DFT results

Ti4PdPt3Sn3Si (R3m) was studied in rVV10 (remark: doubtful: it includes the strain energy of another functional's geometry), where its mixing enthalpy with respect to P-43m Ti4PdPt3Sn4 and P-43m Ti4PdPt3Si4 equals 14.26 meV per atom.